{"compound": "alpha-cristobalite SiO2 (101) surface carrying 4.9 × 10¹⁴ single silanols/cm²", "system": "band of the Si-O stretch of O bonded to Hf and Si (mixed with the Si-O stretch of OH bonded to Si; one mode per cell) at the reacting site after the step O-Hf(OMe)3* → O-HfH(OMe)2* + H2C=O (earlier: Hf(OMe)4 monomer binds at O-H and loses OMe as MeOH), 1.6 nm² surface cell", "method": "rev-vdW-DF2", "remark": "not checked against measurements; the product may have lower forms", "absolute IR intensity A per cell (E-field perpendicular to the surface) [km/mol]": 250}